Computed values

When Va_Cu⁰ in Cu2PtC6N8H6 in P-3m1, no. 164 (periodic cell with 69 atoms) is calculated with r2SCAN+D3(BJ), the mean outward relaxation of the nearest neighbours around the defect is 0.117 angstrom and the greatest distance moved by any host atom is 0.828 angstrom. We ran r2SCAN meta-GGA on Va_N⁰ (site 2 of 4) in TaNb2N3 in Imm2, no. 44 (periodic cell with 24 atoms) and found that its mean outward relaxation of the nearest neighbours around the defect is 0.012 angstrom and its greatest distance moved by any host atom is 0.021 angstrom. When a neutral V-on-Al antisite in V2AlN in R-3m (28-atom cell) is calculated with r2SCAN meta-GGA, the mean outward relaxation of the nearest neighbours around the defect is -0.031 angstrom and the greatest distance moved by any host atom is 0.035 angstrom. When Va_Mn⁰ in Ba2IrMnO6 in Fm-3m, no. 225 (periodic cell with 40 atoms) is calculated with r2SCAN meta-GGA, the mean outward relaxation of the nearest neighbours around the defect is 0.130 angstrom and the greatest distance moved by any host atom is 0.130 angstrom. When Va_Sb⁰ (next to 4 Ga) in In3Ga3Al2Sb8 in Cm, no. 8 (periodic cell with 48 atoms) is calculated with r2SCAN meta-GGA, the mean outward relaxation of the nearest neighbours around the defect is -0.353 angstrom and the greatest distance moved by any host atom is 0.648 angstrom. When Va_Sc⁰ (site 2 of 2) in Sc6Sb3AsSe2 in C2/m, no. 12 (periodic cell with 36 atoms) is calculated with r2SCAN meta-GGA, the mean outward relaxation of the nearest neighbours around the defect is 0.003 angstrom and the greatest distance moved by any host atom is 0.093 angstrom. We ran r2SCAN meta-GGA on Va_Bi⁰ in Ca4PtBiO in I4mm, no. 107 (periodic cell with 35 atoms) and found that its mean outward relaxation of the nearest neighbours around the defect is 0.051 angstrom and its greatest distance moved by any host atom is 0.113 angstrom. When a neutral Na vacancy in CsNaPb2Br6 in R3 (40-atom cell) is calculated with r2SCAN meta-GGA, the mean outward relaxation of the nearest neighbours around the defect is 0.321 angstrom and the greatest distance moved by any host atom is 0.465 angstrom. We ran r2SCAN meta-GGA on Va_Sr⁰ (site 2 of 2) in Sr2Au3Ag in Cm, no. 8 (periodic cell with 24 atoms) and found that its mean outward relaxation of the nearest neighbours around the defect is -0.032 angstrom and its greatest distance moved by any host atom is 0.159 angstrom. We ran r2SCAN meta-GGA on Mg_Cu⁰ (site 3 of 3) in Mg4RhCu3 in P4/mmm, no. 123 (periodic cell with 32 atoms) and found that its mean outward relaxation of the nearest neighbours around the defect is 0.109 angstrom and its greatest distance moved by any host atom is 0.109 angstrom. We ran r2SCAN meta-GGA on a neutral Ir-on-Zn antisite in Y2Ir3Zn in R-3m (24-atom cell) and found that its mean outward relaxation of the nearest neighbours around the defect is 0.011 angstrom and its greatest distance moved by any host atom is 0.016 angstrom. When a neutral Sc-on-Mg antisite in Mg2ScAu4Al in R-3m (32-atom cell) is calculated with r2SCAN meta-GGA, the mean outward relaxation of the nearest neighbours around the defect is 0.006 angstrom and the greatest distance moved by any host atom is 0.153 angstrom. We ran r2SCAN meta-GGA on a neutral Ir vacancy in Ca4Ir in Pm-3m (40-atom cell) and found that its mean outward relaxation of the nearest neighbours around the defect is 0.066 angstrom and its greatest distance moved by any host atom is 0.066 angstrom. When Va_Ge⁰ (site 2 of 3) in SnGe in P-1, no. 2 (periodic cell with 24 atoms) is calculated with r2SCAN meta-GGA, the mean outward relaxation of the nearest neighbours around the defect is -0.531 angstrom and the greatest distance moved by any host atom is 2.205 angstrom. When Va_Ru⁰ in RuPt in P4/nmm, no. 129 (periodic cell with 36 atoms) is calculated with r2SCAN meta-GGA, the mean outward relaxation of the nearest neighbours around the defect is -0.027 angstrom and the greatest distance moved by any host atom is 0.059 angstrom. When a neutral B-on-Pt antisite (3-fold site) in Pt9Cu3B5 in P-62m (34-atom cell) is calculated with r2SCAN meta-GGA, the mean outward relaxation of the nearest neighbours around the defect is -0.610 angstrom and the greatest distance moved by any host atom is 0.930 angstrom. When La_Cu⁰ in A-site-ordered perovskite LaFe4Cu3O12 (periodic cell with 40 atoms) is calculated with r2SCAN meta-GGA (remark: doubtful), the mean outward relaxation of the nearest neighbours around the defect is 0.326 angstrom and the greatest distance moved by any host atom is 0.328 angstrom. We ran r2SCAN meta-GGA on Va_Na⁰ (site 1 of 2) in Na2PbMnBr6 in R3, no. 146 (periodic cell with 30 atoms) and found that its mean outward relaxation of the nearest neighbours around the defect is 0.036 angstrom and its greatest distance moved by any host atom is 0.338 angstrom. We ran r2SCAN meta-GGA on Va_Ca⁰ in CaGa3Al in I4mm, no. 107 (periodic cell with 25 atoms) and found that its mean outward relaxation of the nearest neighbours around the defect is -0.018 angstrom and its greatest distance moved by any host atom is 0.082 angstrom. When Va_Te⁰ in LaYSbTe in R3m, no. 160 (periodic cell with 28 atoms) is calculated with r2SCAN meta-GGA, the mean outward relaxation of the nearest neighbours around the defect is -0.015 angstrom and the greatest distance moved by any host atom is 0.031 angstrom. When Va_C⁰ (next to 3 Ta and 3 Ti) in VTiTaC3 in P3m1, no. 156 (periodic cell with 24 atoms) is calculated with r2SCAN meta-GGA, the mean outward relaxation of the nearest neighbours around the defect is 0.055 angstrom and the greatest distance moved by any host atom is 0.067 angstrom. When Va_Al⁰ (next to 6 Al and 8 Ru) in Ru3IrCu2Al6 in P4/mmm, no. 123 (periodic cell with 48 atoms) is calculated with r2SCAN meta-GGA, the mean outward relaxation of the nearest neighbours around the defect is -0.032 angstrom and the greatest distance moved by any host atom is 0.071 angstrom. We ran r2SCAN meta-GGA on Va_Sr⁰ in SrNi2Ge in P6_3/mmc, no. 194 (periodic cell with 32 atoms) and found that its mean outward relaxation of the nearest neighbours around the defect is 0.000 angstrom and its greatest distance moved by any host atom is 0.151 angstrom. When Va_Hg⁰ in Ag2HgGeTe4 in I-4, no. 82 (periodic cell with 32 atoms) is calculated with r2SCAN meta-GGA, the mean outward relaxation of the nearest neighbours around the defect is -0.288 angstrom and the greatest distance moved by any host atom is 0.297 angstrom. We ran r2SCAN meta-GGA on a neutral Si vacancy (site 2 of 2) in Sn3Ge3Si2 in R3m (32-atom cell) (remark: doubtful: a label or description may not fit the structure that was computed) and found that its mean outward relaxation of the nearest neighbours around the defect is -0.490 angstrom. We ran r2SCAN meta-GGA on a neutral Rh vacancy in TiRhCoIn in I-4m2 (32-atom cell) and found that its mean outward relaxation of the nearest neighbours around the defect is -0.081 angstrom and its greatest distance moved by any host atom is 0.196 angstrom. When Va_Te⁰ (site 4 of 5) in Cd6SeTe5 in P1, no. 1 (periodic cell with 24 atoms) is calculated with HSE06 hybrid DFT, the mean outward relaxation of the nearest neighbours around the defect is -0.124 angstrom and the greatest distance moved by any host atom is 0.983 angstrom. When Mg_La⁰ (next to 12 La) in MgLa7 in Fm-3m, no. 225 (periodic cell with 32 atoms) is calculated with r2SCAN meta-GGA, the mean outward relaxation of the nearest neighbours around the defect is 0.051 angstrom and the greatest distance moved by any host atom is 0.064 angstrom. When P_Fe⁰ in grattarolaite (Fe3PO7) (periodic cell with 33 atoms) is calculated with r2SCAN meta-GGA (remark: not the ground state), the mean outward relaxation of the nearest neighbours around the defect is -0.316 angstrom and the greatest distance moved by any host atom is 0.793 angstrom. When N_Ga⁰ in Sr2RuGaN in P4/mmm, no. 123 (periodic cell with 30 atoms) is calculated with r2SCAN meta-GGA, the mean outward relaxation of the nearest neighbours around the defect is -0.266 angstrom and the greatest distance moved by any host atom is 0.267 angstrom. When a neutral Ni vacancy in Pd2Ni in I4/mmm (27-atom cell) is calculated with r2SCAN meta-GGA, the mean outward relaxation of the nearest neighbours around the defect is -0.025 angstrom and the greatest distance moved by any host atom is 0.067 angstrom. We ran DFT (PBEsol) on Va_Se⁰ (site 1 of 3) in Pt4S2Se3Te3 in Pm, no. 6 (periodic cell with 24 atoms) and found that its mean outward relaxation of the nearest neighbours around the defect is 0.016 angstrom and its greatest distance moved by any host atom is 0.151 angstrom.